Simulation summary

formula & system & functional & remark & result \\
\hline
amorphous Ga2O3 & Ga atom (bonded to 4 O; 3.64 Å from the defect) at interstitial H (charge -1; as H on metal; nearest metals Ga at 1.6 Å, Ga at 1.8 Å, Ga at 2.8 Å, Ga at 2.8 Å and Ga at 3.0 Å) & r2SCAN meta-GGA & not checked against measurements; a learned potential made the glass; usually not the lowest form at this charge; includes a lasting rearrangement of the glass; without the cell's charged background, about 0.2 eV higher per unit of positive charge; with the core hole its sign may differ & initial-state ΔBE(Ga 1s) vs. the Ga mean in the defect-free film -0.06 eV; initial-state gallium 1s core-electron binding energy minus that of the same atom without the defect -0.01 eV \\
reaction AlH(N(CH3)2)* → AlH* + N(CH3)2* on Al-terminated D023-ZrAl3(110) & - & rev-vdW-DF2 & this method puts whole depositions too far uphill & ΔE_rxn (species adsorbed separately) -0.06 eV \\
amorphous indium gallium oxide with an atomic In:Ga ratio of 1:1 & O atom (bonded to 1 In and 2 Ga; 3.49 Å from the defect) at interstitial H (charge -1; as a hydroxyl; nearest metals Ga at 2.3 Å, Ga at 2.6 Å, In at 2.6 Å, Ga at 2.7 Å and In at 2.7 Å) & LAK on r2SCAN geometries & such values missed their lab check; a learned potential made the glass; metals trap two of the electrons, and in HSE06 such forms are almost never as stable as charge +1; includes a lasting rearrangement of the glass & ¹⁷O quadrupole coupling constant (C_Q) 4.04 MHz \\
H-saturated Si0.5Ge0.5(100)-(2×1) with one H per dimerized surface atom & gain peak (mostly the N-C stretch of CH2 bonded to C and N) in the infrared difference spectrum (after less before, reacting groups only, field normal to the surface, 20 cm-1 line width) of the step Si-H* + Hf(NEtMe)4 → Si-Hf(NEtMe)3* + HNEtMe, 1.2 nm² per periodic cell & r2SCAN+rVV10 & not checked against measurements; one random arrangement of the alloy; the product may have lower forms & ΔIIR gained per cell (equal-height single line) 20 km/mol \\
reaction N2H4* → 2 NH2* on Ru(0001) precovered with 1.3 dmpd per nm² & 1.59 nm² cell, dmpd: 2,4-dimethylpentadienyl & harmonic transition-state theory on RPBE//rev-vdW-DF2 & any barrier to entering the layer is left out & log10 of the unblocked reaction probability per gas-surface encounter at 300 °C (no blocking by the layer) -2.3 \\
amorphous HfO2 film on amorphous InGaZn4O7 & Hf atom (bonded to 5 O at 2.03 to 2.22 Å and 1 N at 2.34 Å; bonded to the added N; 0.4 Å into the amorphous HfO2 from the interface) at an O vacancy with added N (charge +1; 0.2 Å into the amorphous HfO2 from the interface) in a stack & HSE06 hybrid DFT & one small model of the interface & net charge on Hf from ground-state IAO population analysis 1.46 e \\
F_O in amorphous In-Ga-Zn-O (In:Ga:Zn = 10:1:1) & 4-fold O site, pre-defect In–O distances 2.15/2.15/2.21/2.21 Å & HSE06 hybrid DFT & a learned potential made the glass; not checked against measurements; one site in one model & Fermi level, counted upwards from the conduction band minimum, at which the ion takes two electrons and parts into a neutral O vacancy and a distant ion (charge +1) 0.79 eV \\
rutile SnO2 & calcium-for-tin substitution, charge -1, spin 1/2, about Cs symmetry, nucleus: Ca with 6 O at 2.19 to 2.37 Å, part of the defect, 2.37 Å from the atom with the most spin & r2SCAN on HSE06 geometries & - & calcium-43 NQCC -3.50 MHz; spin-up minus spin-down electron count in the atom's Voronoi cell -0.005 electrons \\
Ti-doped Σ5 (001) twist grain boundary of fcc Al & occupying Al lattice sites, 2.51 solutes per nm² & r2SCAN + Landauer transport & this method missed its lab check on pure metals' clean boundaries; may not be converged & solute-induced increase in specific grain boundary resistance 0.296 fΩ m²; AR 0.577 fΩ m²; average electron reflection coefficient 45.8 %; conductance per area from the Landauer formula 0.7932 ×10¹⁵ S/m² \\
Ge(100)-2×1 with both atoms of every dimer capped by a single H & reaction Ge-H* + ZrCl4 → Ge-Cl* + ZrHCl3 (ligand's swap with surface hydrogen), in-plane supercell area 1.28 nm² & ωB97M-V//r2SCAN+rVV10 & not checked against measurements & E_ads before reaction (negative = bound) -0.69 eV; reaction energy with both reactants and products at infinite separation 1.28 eV; product-complex energy relative to the separated reactants (products adsorbed, not yet desorbed) 0.39 eV; energy of desorption of the gaseous product 0.89 eV \\
bare Ti(0001) & C atom (in CHO2; bonded to H and 2 O, and to 2 Ti of the surface) of reacted HCOOH (split into CHO2 (on Ti) and H (on Ti)), coverage 0.84 per nm² & r2SCAN ΔSCF on r2SCAN+rVV10 geometries & its lab check passed, but had no case like this; other products may be lower & C 1s core-level binding energy (CLBE, Fermi-level reference, aligned to one measured peak) 286.90 eV \\
the reaction CH3CCH* → CH3CC* + H* on Al-terminated Ni2Al3(10-11) & - & optB88-vdW//rev-vdW-DF2 & not checked against measurements & ΔE_rxn (species adsorbed separately) 0.46 eV \\